First-principles data

Na₂LiCrCl₆ (space group No. 146) was studied in r²SCAN+U, where its m_n* parallel to the (001) plane equals 7.4 mₑ and its effective electron mass in the c direction equals 3.3 mₑ. Within r²SCAN+rVV10, Hg₂(H₄TeO₆)(H₆TeO₆)·2H₂O (space group No. 2) is found to have an electron m* at 11° relative to [101] of 0.50 mₑ, a m_e* at 14° from the (010) plane normal of 1.5 mₑ and an electron m* at 17° relative to [10−1] of 6.4 mₑ. CoPt3O8 (space group R-3m) was studied in r²SCAN+rVV10, where its m_n* parallel to the (001) plane equals 3.8 mₑ. Ba2CeSbO6 (space group C2/m) was studied in r²SCAN+U, where its electron eff. mass (7° off the (100) normal) equals 2.0 mₑ, its electron effective mass along a direction 7° from [001] equals 3.3 mₑ and its conduction-band effective mass along b equals 3.5 mₑ. Within r²SCAN+rVV10, HgZnSe₂ (space group No. 31) is found to have an a-axis electron effective mass of 0.052 mₑ, a conduction-band effective mass along b of 0.055 mₑ and an effective electron mass in the c direction of 0.064 mₑ. Within DFT-r2SCAN, Mn₃Ga₂Cr₁₂Se₂₄ (space group No. 119) is found to have a m_n* parallel to the (001) plane of 0.39 mₑ and an effective electron mass in the c direction of 2.6 mₑ. SrBi2Ta2O9 (space group I4/mmm) was studied in DFT-r2SCAN, where its m_n* parallel to the (001) plane equals 0.34 mₑ and its effective electron mass in the c direction equals 7.6 mₑ. Y₂BrCl₂ (space group No. 12) was studied in r²SCAN+rVV10, where its conduction-band effective mass along b equals 0.92 mₑ, its electron effective mass along a direction 8° from [001] equals 1.4 mₑ and its electron eff. mass (8° off the (100) normal) equals 5.7 mₑ.